First-principles data

r2SCAN run on PtGaO4 (I41md) finished: Pt 5d orbital occupancy per atom = 7.3, occupied Pt 5d band center relative to the Fermi level = -4.52 eV, Ga 4s orbital occupancy per atom = 0.5, occupied Ga 4s band center relative to the Fermi level = -6.37 eV, Ga 4p orbital occupancy per atom = 0.7, occupied Ga 4p band center relative to the Fermi level = -4.52 eV
r²SCAN+U run on CsPbMoF6 (Imma) finished: total magnetic moment per atom = 0.33 μ_B/atom
r2SCAN run on Hf2ZrAgN (P4/mmm) finished: unscreened Drude plasma energy = 4.06 eV, minimum unscreened plasma energy over polarizations = 3.96 eV, lowest-energy plasmon = 15.54 eV, solar energy absorption of an opaque layer = 49 %, luminous transmittance of a 10 nm thick film = 24 %, spectral extent of optical hyperbolicity = 0.00 eV
r2SCAN run on Nb2W3Mo2 (C2/m) finished: E_f = -0.08 eV atom⁻¹